First-principles data

At the r²SCAN level, Bi on the W site (Bi_{W}) in WNbO4 in P-6m2, no. 187 (under +1.5% of biaxial strain in the (0001) plane, 1 in 4) (remark: doubtful: it includes the strain energy of another functional's geometry) shows a substitutional energy of 6.69 eV.
According to PET-OMAD-S (machine-learned potential), Be substituting for Al (site 1 of 7) in Al7P2As5 in R3m (1 in 21) has a substitutional energy of 1.18 eV.
At the PBE+D3(BJ) level, Hg on the Sb site (Hg_{Sb}) in SbVS4 in P-6m2, no. 187 (1 in 4) shows a substitutional energy of 1.14 eV.
At the GGA-PBEsol level, Cl substituting for S (next to 2 Nb and 1 Ti) in TiNbS4 in Cmmm (1 in 16) shows a substitutional energy of -0.78 eV.